{"compound": "Rb3Hg3Cd", "space_group": "C2/m", "method": "r2SCAN", "ρ [g/cm3]": 5.85, "formation energy ΔE_cp relative to the most competing phases [meV per atom]": 13, "cohesive energy E_c [eV atom⁻¹]": 0.89, "electronic density of states at the Fermi level N(E_F) [per eV per atom]": 0.58}
{"compound": "LaVMn2", "space_group": "P4/nmm", "method": "r2SCAN", "ρ [g/cm3]": 6.28, "formation energy ΔE_cp relative to the most competing phases [meV per atom]": 68, "cohesive energy E_c [eV atom⁻¹]": 3.82, "electronic density of states at the Fermi level N(E_F) [per eV per atom]": 0.58}
{"compound": "TiTa3C", "space_group": "P21/m", "method": "r2SCAN", "ρ [g/cm3]": 13.27, "cohesive energy E_c [eV atom⁻¹]": 7.62, "electronic density of states at the Fermi level N(E_F) [per eV per atom]": 0.762}
{"compound": "CuSe", "space_group": "P-3m1", "experimental value": "CuSe (P63/mmc): density 6 g/cm³, cohesive energy 603 kJ/mol (heats of formation)", "method": "r2SCAN+rVV10", "ρ [g/cm3]": 6.00, "cohesive energy E_c [eV atom⁻¹]": 3.54, "electronic density of states at the Fermi level N(E_F) [per eV per atom]": 0.729}
{"compound": "Pr4Mn8GeSi3C4", "space_group": "Pmm2", "method": "r2SCAN", "ρ [g/cm3]": 6.31, "formation energy ΔE_cp relative to the most competing phases [meV per atom]": 22, "electronic density of states at the Fermi level N(E_F) [per eV per atom]": 0.32}
{"compound": "Li3CoPt4", "space_group": "I4/mmm", "method": "r2SCAN", "ρ [g/cm3]": 13.50, "formation energy ΔE_cp relative to the most competing phases [meV per atom]": 70, "cohesive energy E_c [eV atom⁻¹]": 4.49, "electronic density of states at the Fermi level N(E_F) [per eV per atom]": 0.32}
{"compound": "NiCr2ReO6", "space_group": "R-3", "method": "r2SCAN+U", "ρ [g/cm3]": 6.74, "formation energy ΔE_cp relative to the most competing phases [meV per atom]": 141}
{"compound": "Co2GeO5", "space_group": "P21/c", "method": "r2SCAN+U", "ρ [g/cm3]": 6.37, "formation energy ΔE_cp relative to the most competing phases [meV per atom]": 53}
{"compound": "Ca3IrO5", "space_group": "P4/mmm", "method": "r2SCAN", "ρ [g/cm3]": 5.29, "formation energy ΔE_cp relative to the most competing phases [meV per atom]": 319, "cohesive energy E_c [eV atom⁻¹]": 5.24, "electronic density of states at the Fermi level N(E_F) [per eV per atom]": 0.08}
{"compound": "Sr2SnWO6", "space_group": "P21", "method": "r2SCAN+rVV10", "ρ [g/cm3]": 6.27, "formation energy ΔE_cp relative to the most competing phases [meV per atom]": 77, "cohesive energy E_c [eV atom⁻¹]": 5.94}
{"compound": "BaNiN", "space_group": "P42/mmc", "method": "PBEsol", "ρ [g/cm3]": 6.48, "formation energy ΔE_cp relative to the most competing phases [meV per atom]": 45, "electronic density of states at the Fermi level N(E_F) [per eV per atom]": 0.41}
{"compound": "CsK6NaGe4Si4", "space_group": "P21/c", "method": "r2SCAN", "ρ [g/cm3]": 2.30, "formation energy ΔE_cp relative to the most competing phases [meV per atom]": 74, "cohesive energy E_c [eV atom⁻¹]": 2.72}
{"compound": "CaAuGaO4", "space_group": "Pnna", "method": "r2SCAN", "ρ [g/cm3]": 6.97, "formation energy ΔE_cp relative to the most competing phases [meV per atom]": 59, "cohesive energy E_c [eV atom⁻¹]": 4.60}
{"compound": "CaLaGaP", "space_group": "Cmcm", "method": "SCAN", "ρ [g/cm3]": 4.31, "electronic density of states at the Fermi level N(E_F) [per eV per atom]": 0.46}
{"compound": "ScAl2N3", "space_group": "Pnma", "method": "r2SCAN", "ρ [g/cm3]": 3.52, "formation energy ΔE_cp relative to the most competing phases [meV per atom]": 276, "cohesive energy E_c [eV atom⁻¹]": 5.80}
{"compound": "Mo2Sb3P2", "space_group": "Imm2", "method": "r2SCAN+rVV10", "ρ [g/cm3]": 6.98, "formation energy ΔE_cp relative to the most competing phases [meV per atom]": 134, "cohesive energy E_c [eV atom⁻¹]": 4.21, "electronic density of states at the Fermi level N(E_F) [per eV per atom]": 0.55}
{"compound": "MnIr2B", "space_group": "P-6m2", "method": "r2SCAN", "ρ [g/cm3]": 15.00, "formation energy ΔE_cp relative to the most competing phases [meV per atom]": 76, "cohesive energy E_c [eV atom⁻¹]": 6.23, "electronic density of states at the Fermi level N(E_F) [per eV per atom]": 0.29}
{"compound": "GaSn3Sb", "space_group": "C2/m", "method": "r2SCAN+rVV10", "ρ [g/cm3]": 5.63, "formation energy ΔE_cp relative to the most competing phases [meV per atom]": 40, "cohesive energy E_c [eV atom⁻¹]": 3.29, "electronic density of states at the Fermi level N(E_F) [per eV per atom]": 0.01}
{"compound": "Ru3O4", "space_group": "C2/m", "method": "r2SCAN", "ρ [g/cm3]": 8.07, "formation energy ΔE_cp relative to the most competing phases [meV per atom]": 324, "cohesive energy E_c [eV atom⁻¹]": 5.02}
{"compound": "MnCo3Ge", "space_group": "R3m", "method": "r2SCAN", "ρ [g/cm3]": 8.58, "formation energy ΔE_cp relative to the most competing phases [meV per atom]": 89, "cohesive energy E_c [eV atom⁻¹]": 4.39, "electronic density of states at the Fermi level N(E_F) [per eV per atom]": 0.37}
{"compound": "K2Ba10Ca2Ni7O27", "space_group": "C2", "method": "r2SCAN", "ρ [g/cm3]": 5.63, "formation energy ΔE_cp relative to the most competing phases [meV per atom]": 23, "cohesive energy E_c [eV atom⁻¹]": 4.92, "electronic density of states at the Fermi level N(E_F) [per eV per atom]": 0.31}
{"compound": "Fe4SiAs3", "space_group": "P63/mmc", "method": "r2SCAN", "ρ [g/cm3]": 6.84, "formation energy ΔE_cp relative to the most competing phases [meV per atom]": 128, "cohesive energy E_c [eV atom⁻¹]": 4.04, "electronic density of states at the Fermi level N(E_F) [per eV per atom]": 0.41}
{"compound": "AgZn2InSe4", "space_group": "P3m1", "method": "r2SCAN+rVV10", "ρ [g/cm3]": 6.18, "formation energy ΔE_cp relative to the most competing phases [meV per atom]": 35, "cohesive energy E_c [eV atom⁻¹]": 3.13}
{"compound": "AlNb2O6", "space_group": "P42/mnm", "method": "PBEsol", "ρ [g/cm3]": 5.34, "formation energy ΔE_cp relative to the most competing phases [meV per atom]": 37}